Computed values

- CsAl7Sb4As2Te2 (I-4m2): G₀W₀@r²SCAN one-shot GW band gap 1.97 eV
- Zr2SeS (P4_2/n): DFT (r2SCAN) (remark: the magnetic order is undecided) magnetic moment per atom 0.09 μ_B/atom
- Lu2Si2O7 (P4_32_12): DFT (r2SCAN) bulk modulus B_0 171 GPa
- V2Ga2C (P6_3/mmc): DFT (r2SCAN) magnetic moment per atom 0.00 μ_B/atom
- ZnSiP2 (Pna2_1): a search for surface states (r²SCAN) (remark: may differ on a face or cut of like energy) computed E_g(surface, semilocal) 1.39 eV
- Zr3BN (Cmcm): DFT (r2SCAN) magnetic moment per atom 0.00 μ_B/atom
- AcSc7In8F48 (R-3): DFT (PBEsol) mean atomic volume 16.6 Å^3/atom
- GdZr3N4 (Pm-3m): DFT (r2SCAN) bulk modulus B_0 233 GPa
- Cu2ZrI6 (Pc): r²SCAN+D4 mean atomic volume 36.1 Å^3/atom
- NaY11Zr3TcO24 (P1): hybrid DFT (HSE06) computed E_g 2.99 eV
- CaGdAlO4 (Cmcm): DFT (r2SCAN) maximum on-site magnetic moment 6.85 μB, net magnetization 0.00 T, min(E_non-FM) − E_FM -1 meV per magnetic atom
- Mg14FeCrO16 (Pmmm): r²SCAN+U ρ 3.86 g/cm^3, energy above the lowest-energy combination of other phases 58 meV/atom
- Nb8AsS (P4mm): DFT (r2SCAN) mean atomic volume 17.9 Å^3/atom
- alpha-AgGaO2: r²SCAN+rVV10 enthalpy of formation -1.47 eV/atom
- RbYTe4 (P4/nbm): hybrid DFT (HSE06) computed smallest valence-to-conduction band separation at the same k-point 1.59 eV, computed band-gap energy (incl. SOC) 0.64 eV
- Ca7BeNb8F48 (R3m): DFT (r2SCAN) ρ 2.69 g/cm^3, energy above the lowest-energy combination of other phases 55 meV/atom, cohesive energy of the solid 5.31 eV/atom